First-principles data

compound, space group, system, theory, remark, result
Te2SO7, Pmn21, -, r²SCAN, -, Frohlich coupling (hole) 4.8; Frohlich coupling (electron) 4.0
cesium tetrafluoroberyllate (Cs2BeF4), "Pnma, no. 62", positive charge carriers (holes), r2SCAN + SOC, "The holes are so heavy that they may hop rather than move in bands, which the calculation assumes", Seebeck coefficient at 300 K (doping 1e+18 per cm³) 778 μV/K; Seebeck coefficient at 300 K (doping 1e+19 per cm³) 579 μV/K; Seebeck coefficient at 300 K (doping 1e+20 per cm³) 381 μV/K; Seebeck coefficient at 300 K (doping 1e+21 per cm³) 185 μV/K
barium selenite (BaSeO3), "P21/m, no. 11", electron transport, r2SCAN + SOC, -, Seebeck coefficient at 900 K (doping 1e+18 per cm³) -760 μV/K; Seebeck coefficient at 900 K (doping 1e+19 per cm³) -562 μV/K; Seebeck coefficient at 900 K (doping 1e+20 per cm³) -365 μV/K; Seebeck coefficient at 900 K (doping 1e+21 per cm³) -178 μV/K
HfZrRh2Sb2, "R3m, no. 160", -, r²SCAN, -, vibrational free energy (50 K) 29 meV/atom; vibrational free energy (100 K) 26 meV/atom; vibrational free energy (200 K) 7 meV/atom; vibrational free energy (298 K) -23 meV/atom; vibrational free energy (600 K) -157 meV/atom; vibrational free energy (1000 K) -395 meV/atom